Computed values

MgCd2Zn3Te6 (space group Pmm2), neutral v_Zn center (site 2 of 3), cell size N_atoms = 24 by r²SCAN+D3(BJ)-ATM -> computed gap between filled and empty levels 0.000 eV
Sr2CaPt4Ga3 (space group C222), Au_Pt center (site 3 of 3), site fraction 1/12 by r2SCAN -> substitution energy 0.50 eV
CoPt7 (space group Fm-3m), Ir_Co center, site fraction 1/4 by PBEsol+DMFT -> largest lasting moment of a d shell in the paramagnet 1.851 μB, largest instantaneous moment of a d shell 1.992 μB
HfTi2Te6 (space group P-31m), nanosheet, 1-layer slab by r²SCAN+SOC (remark: doubtful) -> work function 4.86 eV
MgSnO2 (space group Aem2) by r²SCAN+D3(BJ) -> computed widest gap near the Fermi level 1.721 eV, computed gap between filled and empty levels 1.721 eV
MoMn2Al (space group Fm-3m), (110) surface, t_film = 6.2 Å by PBEsol -> surface energy 2.74 J/m2
InTeS2 (space group R-3m), (10-10) surface, t_film = 10.9 Å by PBEsol -> density of states within about 0.2 eV of the Fermi level 0.155 states/eV per atom
TaNb2Al9 (space group C2/m), (100) surface, t_film = 8.5 Å by MACE-MPA-0 (machine-learned potential) -> surface energy 2.12 J/m2